Calculated properties

PbSn5S6 [No. 12] was studied in r2SCAN, where its mean bond length between the S site and its 6 nearest neighbours equals 2.920 Å.
Within r2SCAN, La2YIn3S6 [No. 12] is found to have a mean bond length between the S site and its 6 nearest neighbours of 3.051 Å.
Within r2SCAN, Sc4ZrS [C2/c] is found to have a mean bond length between the S site and its 6 nearest neighbours of 2.502 Å.
Mg4S2I3Br [Cm] was studied in r2SCAN+D3(BJ), where its mean bond length between the S site and its 6 nearest neighbours equals 2.671 Å.
Ca2AgBiS4 [No. 10] was studied in r2SCAN, where its mean bond length between the S site and its 6 nearest neighbours equals 2.842 Å.
Pb5CdSn2S8 [No. 8] was studied in r2SCAN, where its mean bond length between the S site and its 6 nearest neighbours equals 2.952 Å.
Within r2SCAN, MgPb3Sn2S6 [No. 156] (in the MgPb3Sn2Se6 lattice) is found to have a mean bond length between the S site and its 6 nearest neighbours of 3.027 Å.
Na2ScSbS4 [No. 10] was studied in PBEsol, where its mean bond length between the S site and its 6 nearest neighbours equals 2.767 Å.